ScInN2 (I41/amd), Cd substituting for In, 12.5% Cd by PBEsol -> a 4.572 angstrom, unit-cell edge length c 9.141 angstrom, average distance from the dopant site to its 6 nearest neighbors 2.359 angstrom, ΔV_atom/V_atom 0.169 %
ScAlN2 (P-4m2) by revTPSS -> conduction-band effective mass 0.58 mₑ
(100)-oriented Ti2SeS surface (Imm2, no. 44), 5.0 Å film by r2SCAN -> work function Φ 3.91 eV
(110)-oriented fluorite-type Al2Pt surface, 10.4 Å film by optB86b-vdW (remark: doubtful: it includes the strain energy of another functional's geometry) -> surface formation energy 1.57 J/m^2